DFT results

- trigonal NaCu2Te2 (space group P-3m1, no. 164): Eliashberg theory (on r²SCAN's linear response, with PBEsol's spin-orbit correction) γ (r2SCAN, with SOC correction if any) 9.16 mJ/(mol K²), Tc (anisotropic Eliashberg, r2SCAN, any SOC correction included) 0.0 K, λ 0.321, Tc (iso. Eliashberg, r2SCAN, incl. any SOC correction) 0.0 K, λ⟨ω²⟩ (r2SCAN, with any SOC correction) 45 meV², Allen–Dynes logarithmic average frequency 8.2 meV
- orthorhombic NbIrGe (space group Pnma, no. 62): Eliashberg theory (on r²SCAN's linear response, with PBEsol's spin-orbit correction) γ (r2SCAN, with SOC correction if any) 1.59 mJ/(mol K²), Tc (anisotropic Eliashberg, r2SCAN, any SOC correction included) 0.0 K, λ 0.173, Tc (iso. Eliashberg, r2SCAN, incl. any SOC correction) 0.0 K, λ⟨ω²⟩ (r2SCAN, with any SOC correction) 57 meV², Allen–Dynes logarithmic average frequency 15.5 meV